ordered In0.25Ga0.75P [#156] (ε_biax = -3% in the (10-10) plane) was studied in GFN1-xTB (tight binding), where its E_strain equals 19.64 meV atom⁻¹ and its average in-plane stress (tensile positive) equals -4.667 GPa.

Within MACE-MPA-0 (machine-learned potential), Hf2Pt2Co2ZnGa [P-4m2] (+2.25% uniaxial strain along [110], other dimensions held) is found to have an E_strain of 3.800 meV atom⁻¹ and an applied uniaxial stress (σ > 0 for tension) of 3.521 GPa.

InAl2B2BiSb4 [Imm2] (+1.5% shear strain between [001] and [100]) was studied in PET-MAD-S 1.6 (machine-learned potential), where its E_strain equals 0.836 meV atom⁻¹ and its tangential stress equals 0.701 GPa.

TiNbRu2Co2 [#44] (ε_biax = +2.25% in the (010) plane) was studied in MACE-MPA-0 (machine-learned potential), where its E_strain equals 12.37 meV atom⁻¹ and its average in-plane stress (tensile positive) equals 6.040 GPa.